HSE06 gives Nb<sub>3</sub>Fe<sub>2</sub>Ni (space group I4/mmm, tetragonal) (remark: doubtful) a volume of 15.0 Å³/atom.
r²SCAN+D3(BJ) predicts that TiMo<sub>3</sub>SSe<sub>7</sub> (space group Cm, monoclinic) (at 4 GPa) has a volume of 19.0 Å³/atom.
r²SCAN+rVV10 gives KAsN2 (space group Fd-3m) a volume of 15.9 Å³/atom.
r2SCAN gives Mg<sub>8</sub>TiSi<sub>3</sub>S<sub>16</sub> (space group Pm, monoclinic) a volume of 20.2 Å³/atom.